Computed values

1. amorphous oxide of In and Zn in the atomic ratio 1:2, O atom (bonded to 1 In and 3 Zn; 3.55 Å from the defect) at an O vacancy holding one H (charge +1; as H on metal; the missing O was bonded to 4 Zn; nearest metals Zn at 1.9 Å, Zn at 1.9 Å, Zn at 2.0 Å, Zn at 2.5 Å and Zn at 3.5 Å): HSE06 on r²SCAN geometries (remark: such values missed their lab check; a learned potential made the glass) C_Q(¹⁷O) 3.56 MHz
2. amorphous In-Ga-Zn oxide (In:Ga:Zn = 2:3:1), O atom (bonded to 2 In and 2 Ga; 3.05 Å from the defect) at an O vacancy with one H 2.9 Å away (charge -1; as H on metal; the missing O was bonded to 2 In and 2 Ga; the metals nearest to the vacant site are Zn at 0.9 Å, In at 2.2 Å, In at 2.4 Å, Ga at 2.6 Å and Zn at 3.4 Å): HSE06 on r²SCAN geometries (remark: such values missed their lab check; a learned potential made the glass; metals trap two of the electrons, and in HSE06 such forms are almost never as stable as charge +1) C_Q(¹⁷O) 3.29 MHz
3. amorphous In-Ga-Zn-O (In:Ga:Zn = 2:1:2), O atom (bonded to 2 In, 1 Ga and 1 Zn; 2.60 Å from the defect) at interstitial H (charge -1; as H on metal; nearest metals Zn at 1.6 Å, Ga at 1.8 Å, In at 2.8 Å, In at 3.1 Å and In at 3.3 Å): LAK on r²SCAN geometries (remark: such values missed their lab check; a learned potential made the glass; usually not the lowest form at this charge) C_Q(¹⁷O) -2.73 MHz
4. amorphous In-Ga-Zn-O (In:Ga:Zn = 2:1:1), O atom (bonded to 2 In and 2 Zn; 3.71 Å from the defect) at two interstitial H from a split H2 (charge 0; as one H on metal and a hydroxyl; the metals nearest to either H are In at 1.7 Å, Zn at 2.5 Å, Ga at 2.6 Å, In at 2.6 Å and Ga at 3.0 Å): LAK on r²SCAN geometries (remark: such values missed their lab check; a learned potential made the glass; the structure isn't a minimum in HSE06; the sign means little, as η is near 1) C_Q(¹⁷O) -3.27 MHz